Computed values

[r2SCAN molecular dynamics] free monolayer of h-BN, one impact of a neutral 5 eV O atom, incident along the normal, on a line that passes 0.71 Å from B at the top and 0.73 Å from N at the top, slab at 0 K (remark: not checked against measurements; one trajectory, not a mean): relaxed depth of the retained O under the host's uppermost atom, negative when above = -1.3 Å, count of broken slab bonds among the remaining atoms after relaxation = 0.00